Computed values

Al3 Co1(10-10) [#194], non-spin-polarized
functional: r²SCAN
work function φ: 3.84 eV